N12 run on monoclinic Ti4V2PdAu (Pm, #6) (remark: doubtful: it includes the strain energy of another functional's geometry) finished: formation energy referenced to the Ama2 phases of Ti2VAu and Ti2VPd = 0.529 meV atom⁻¹
r²SCAN run on rhombohedral In3Ga2P2Sb3 (R3m, #160), (11-20) slab, 8.6 Å thick film finished: calculated bandgap energy = 1.12 eV
r²SCAN run on trigonal Cs2BiF6 (P-3m1, #164) (remark: doubtful: the average over energy may be far from the value at the Fermi level itself, and can even change the other way) finished: average DOS within approximately ±0.2 eV of the Fermi level = 0.573 states/eV per atom
HSE run on hexagonal CsMgBr3 (P63/mmc, #194) finished: calculated widest gap in the density of states around EF = 5.365 eV, calculated energy of the lowest unoccupied state relative to the highest occupied state = 5.365 eV